* hafnon (hafnium(IV) silicate), Al–vacancy defect pair (Al_Si–Vac_O), charge 0, spin 1/2, about Cs symmetry, nucleus: O with 1 Al at 1.72 Å and 2 Hf at 2.11 to 2.13 Å, 1.72 Å from the atom with the most spin: r²SCAN on HSE06 geometries (remark: in a test radical the isotropic part was over 25% off the all-electron value) ¹⁷O isotropic hyperfine coupling constant -38.0 MHz, anisotropic part b of the ¹⁷O hyperfine interaction (A∥ = a_iso + 2b) -8.46 MHz
* bilayer of GaSe-type GaInS2 (S-In-Ga-S from the bottom) on PtSe2 in AbC BccB stacking, registry given bottom first, anions in caps, strained to a shared lattice constant a: optB86b-vdW (remark: not checked against measurements) VBM energy with the top-side vacuum level set to zero -5.446 eV, vacuum-aligned CBM (top-side vacuum reference) -4.311 eV
* clean (010) surface of β-Ga2O3, surface Ga atom (bonded to 3 O, and to O of the adsorbate; 0.1 Å below the adsorbate-free surface's top heavy atom) beside intact adsorbed iPrOH, surface coverage 0.73 nm⁻²: r²SCAN on r²SCAN+rVV10 geometries (remark: the surface is metastable, as it has a lower form) Bader atomic charge q(Ga) in the electronic ground state 1.88 e, QTAIM charge of Ga in the presence of the core hole, including the hole's charge 2.28 e
* anatase titanium(IV) oxide [I41/amd, #141], Ti vacancy defect, spin state with total moment 2 μB for defect charge 0 and 1 μB for defect charge -1, metastable form of the defect at charge -1: HISS (remark: one charge is never the lowest (negative U); such values missed their lab check) reorganisation energy λ for q = 0, starting at the q = -1 equilibrium geometry 1.82 eV, mean number of phonons emitted (Huang–Rhys factor) on relaxing in charge state 0 from the charge -1 geometry 58, effective phonon energy ħΩ in charge state 0, along the 0/-1 configuration coordinate 28 meV, reorganisation energy λ for q = -1, starting at the q = 0 equilibrium geometry 2.07 eV, mean number of phonons emitted (Huang–Rhys factor) on relaxing in charge state -1 from the charge 0 geometry 41, effective phonon energy ħΩ in charge state -1, along the 0/-1 configuration coordinate 47 meV
* amorphous SiO2 surface with a free OH density of 1.4 nm⁻², one impact of a neutral 25 eV Kr atom, incident along the normal, aimed at a point 0.1 Å from the highest Si atom, on a line that passes 1.28 Å from O at the top and 1.96 Å from H 0.1 Å above the top, slab at 0 K: r²SCAN molecular dynamics (remark: not checked against measurements; one trajectory, not a mean; a learned potential made the glass) exit angle of the scattered Kr from the surface normal 16 degrees, scattering angle of reflected Kr relative to the incident direction 164 degrees
* amorphous In-Zn-O with In:Zn = 5:1, O atom (bonded to 3 In and 1 Zn; to 2 In and 1 Zn without the defect; 3.25 Å from the defect) at an O vacancy (charge +2; the missing O was bonded to 3 In and 1 Zn; nearest metals Zn at 1.3 Å, In at 2.3 Å, In at 2.4 Å, In at 2.9 Å and Zn at 3.2 Å): HSE06 on r²SCAN geometries (remark: such values missed their lab check; a learned potential made the glass; includes a lasting rearrangement of the glass) NQCC C_Q for ¹⁷O -3.66 MHz
* polar o-Hf0.75Zr0.25O2 with 6.25% of the cations replaced by Al and 1.56% of the O sites left vacant as compensation, σ = 0, one Hf23Zr7Al2O63 SQS supercell, coherent polarization reversal with polar/spacer layer exchange: PBEsol (remark: the same calculation in r2SCAN+rVV10 missed its lab check; real films switch at far lower fields) Ec,int from the path's maximum slope, forward direction 9.8 MV/cm, intrinsic coercive field from the maximum slope of the switching path, backward 7.6 MV/cm
* hexagonal gallium mononitride, As–B defect pair (As_N–B_Ga), charge +1, spin 1/2, about Cs symmetry, nucleus: N with 4 Ga at 1.93 to 1.96 Å, 3.38 Å from the atom with the most spin, mean of 2 alike: HSE06 atomic p spin population ρp (PAW sphere) 0.025 electrons
* amorphous HfO2 with 6.7×10¹⁴ F atoms/cm², etch step *HfF4 + HCl(g) → *HfF4-Cl + H (on 1 O), where Cl is shared with Hf (HCl splitting its H-Cl bond), starting geometry around one Hf atom: Hf-O bonds of 1.96, 2.03, 2.03 Å, Hf-F bonds of 2.16, 2.18, 2.25, 2.43 Å, in a cell of 1.19 nm²: HSE06-D3(BJ)//r²SCAN+rVV10 (remark: not checked against measurements; a barrierless path may exist; a higher saddle may lie on the way; one patch of a glass that a learned potential made; one site of one small amorphous model; the saddle covers only a later part of the step; the saddle may be that of another motion; the surface is metastable, as it has a lower form) reaction barrier with respect to the path's starting point 0.38 eV, ΔETS (relative to the separated reactants) -0.73 eV
* m-HfO2 (001) slab in vacuum (P21/c, 6 cation layers), Ba-doped on Hf sites in a 2×1 cell, 1 Ba and 1 O vacancy per 53 Å² cell, bare, dopants in the outermost cation layer: r²SCAN+rVV10 (remark: not checked against measurements; includes a lasting rearrangement of the host; the k-mesh can miss a band edge) IE (dopant-side face) 5.55 eV, E_vac − E_VBM at the far surface 7.40 eV, surface electron affinity on the side of the slab closer to the dopants 2.02 eV, χ (surface far from the dopants) 3.86 eV, computed band gap (counting any surface states) 3.53 eV
* the gas-phase abstraction Al(CH3)2Cl + O → Al(CH2)(CH3)Cl + OH: PW6B95-D3(BJ)//ωB97X-D3(BJ) reaction enthalpy ΔHr (298 K) -13.7 kJ/mol
* 2×1-reconstructed Ge(100) slab with both atoms of every dimer singly H-terminated, C atom (in C6H18N3Zr; bonded to 3 H and N; one of 6 alike) of the adsorbed product of the step Ge-H* + Zr(NMe2)4 → Ge-Zr(NMe2)3* + HNMe2, surface coverage 0.78 nm⁻²: r²SCAN ΔSCF on r²SCAN+rVV10 geometries (remark: its lab check passed, but had no case like this; the product may have lower forms) binding energy Eb of the carbon 1s level with respect to the vacuum level of the surface without adsorbates (calibrated to one measured line) 290.95 eV
* SiHCl3 + PH3 → PH2SiCl3 + H2 (gas-phase protonolysis): ωB97M-V//ωB97X-D3(BJ) reaction enthalpy ΔHr (298 K) -8.9 kJ/mol, ΔGr at 1 bar and 100 °C -0.6 kJ/mol, ΔGr at 1 bar and 200 °C 1.2 kJ/mol, ΔGr at 1 bar and 300 °C 2.6 kJ/mol, ΔGr at 1 bar and 400 °C 3.7 kJ/mol
* aqueous WO2(OH)-OWO2OH + HF reaction (W–O cleavage, WO3 cluster model), 6 additional explicit H₂O, etchant at 1 mol L⁻¹, path starting with binding of the new group at the metal center: PBE0-D3(BJ)/SMD//B3LYP-D4 (remark: this method missed its lab check; includes the metal's uptake of water; the metal may hold too few waters; forms with a further bridge, which can be much lower, were left out) ΔG of the product complex vs. separated reactants (25 °C) -34.7 kJ/mol
* bare (110)-oriented NiAl surface, ordered monolayer of C6H6O (R-OH → RO* + ½ H2, R = phenyl), 3.46 molecules/nm², 2 per cell: rev-vdW-DF2 (remark: not checked against measurements) reaction energy per molecule relative to the uncoated surface and gas-phase molecules (negative = favorable) -1.11 eV, area-normalised energy of reaction between the uncoated substrate and the vapour (negative when exothermic) -3.8 eV/nm², WF of the uncoated surface 4.89 eV
* Al2O3/Al0.25Ga0.75N(0001), O vacancy (charge +2; 3.0 Å into the amorphous Al2O3 from the interface at the Ga face (0001) of Al0.25Ga0.75N; nearest its centre are O at 2.0 Å, Al at 2.1 Å and O at 2.3 Å) in a stack: PBEsol on HSE06 geometries (remark: atoms' shifts narrowly missed their lab check; one small model of the interface; the glass has partly ordered) initial-state contribution to the defect-induced O 1s binding-energy shift of an atom 2.0 Å from the defect's center 0.87 eV, initial-state contribution to the defect-induced Al 2p binding-energy shift of an atom 2.1 Å from the defect's center 0.98 eV, initial-state contribution to the defect-induced O 1s binding-energy shift of an atom 2.3 Å from the defect's center 1.14 eV, defect-induced Al 2p XPS binding energy shift in the initial-state approximation for an atom located 2.4 Å from the center of the defect, ranked 3rd of the 3 types there in descending order of value 0.61 eV, defect-induced Al 2p XPS binding energy shift in the initial-state approximation for an atom located 2.4 Å from the center of the defect, ranked 2nd of the 3 types there in descending order of value 0.79 eV, defect-induced Al 2p core-level binding energy shift (initial-state approximation, single atom at 2.4 Å from the defect centre, highest-valued of 3 groups there) 0.89 eV
* ordered Hf0.5Zr0.5O2 [Pc, #7], Ti–Y defect pair (Ti_Hf–Y_Zr), polar orthorhombic phase, Hf and Zr in alternate (001) planes, charge 0, spin 1/2, about C1 symmetry, nucleus: Zr with 7 O at 1.98 to 2.29 Å, 3.15 Å from the atom with the most spin: PBEsol on HSE06 geometries (remark: hardly checked against measurements for such a metal; a lower, rearranged state exists; the isotropic part lacks core polarization) anisotropic component (A∥ − A_iso)/2 of the ⁹¹Zr hyperfine tensor -0.38 MHz
* bixbyite diindium trioxide [Ia-3, #206], Mg–Mg defect pair (Mg_In–Mg_In), charge -1, spin 1/2, on the In site with 6 O at a mean 2.18 Å and the In site with 6 O at a mean 2.19 Å, about C1 symmetry, nucleus: In with 6 O at 2.12 to 2.27 Å, 2.27 Å from the atom with the most spin: HSE06 (remark: this charge is never the stable one) NQCC of ¹¹⁵In 171 MHz, asymmetry of the EFG tensor 0.64, N↑ − N↓ in the atom's Voronoi cell -0.006 electrons, PAW-sphere s spin population of the atom -0.003 electrons, atomic p spin population ρp (PAW sphere) -0.005 electrons, d contribution to the site's PAW-sphere spin magnetisation -0.001 electrons
* Ru(0001)-(2×2) with 0.25 ML of O in hcp sites, C atom (bonded to 2 H and 2 C; one of 2 alike) of intact adsorbed BuPO3H2, surface coverage 0.57 nm⁻²: RPBE ΔSCF on r²SCAN+rVV10 geometries (remark: not checked against measurements) core-level C 1s binding-energy shift (relative to C bonded to 2 H and 2 C in gaseous BuPO3H2, a mean over 2 such atoms, after adding the adsorbate-free surface's work function) -1.19 eV
* aqueous conversion of [Hf(HPO4)2(OH)(H2O)2]⁻ (pentagonal bipyramidal, singlet, ligand bound by 4 phosphoryl O, protonated at phosphoryl O ×2) to [Hf(HPO4)(H2PO4)(OH)2(H2O)3]⁻ (pentagonal bipyramidal, singlet, ligand bound by 2 phosphoryl O, protonated at phosphoryl O ×3), balanced by liquid water; ligand, in any protonation state: phosphate: LC-ωPBE-D3(BJ)/SMD//B3LYP-D4 with no outer waters (remark: not checked against measurements) standard Gibbs energy difference (products − reactants) at 25 °C 22.1 kJ/mol
* Zn2SnO4 (P4122) with Zr on 6.25% of the Sn sites (7.7×10²⁰ cm⁻³), periodic array of neutral dopants, at the undoped r2SCAN lattice, no spin-orbit coupling: LAK on r²SCAN geometries (remark: not checked against measurements) number of free charge carriers in the host bands per impurity atom 0.00
* hydroxylated MgO(111) (13.1 bridging OH/nm²), Ti atom (in Cl3Ti; bonded to 3 Cl, and to 3 O of the surface) of the adsorbed product of the step O-H* + TiCl4 → O-TiCl3* + HCl, surface coverage 1.09 nm⁻²: PBEsol ΔSCF on r²SCAN+rVV10 geometries (remark: its lab check passed, but had no case like this; its calibration, in a metal, may not carry over; the product may have lower forms; less sure, as electrons probably drifted into a level that the hole pulls down; less sure for a transition metal in a compound) binding energy Eb of the titanium 2p3/2 level with respect to the vacuum level of the surface without adsorbates (calibrated to one measured line) 459.99 eV
* single Ni atom adsorbed on monolayer 1T-PtS2: r²SCAN+rVV10 (remark: this method missed its lab check on barriers) lowest hopping diffusion barrier 0.307 eV
* short-circuited VN(111)/Ga0.67Sc0.33N(0001)/VN(111) capacitor with a wurtzite film and V-terminated electrodes, 8-cation-layer film, minority cations ordered in zigzag chains, rocksalt VN electrodes strained to the film lattice, monodomain: PBEsol on r²SCAN+rVV10 geometries (remark: not checked against measurements; an interface reacted; rough, as the potential in the film isn't linear) electric field in the film perpendicular to the interfaces (positive in the polarisation direction) 0.1 MV/cm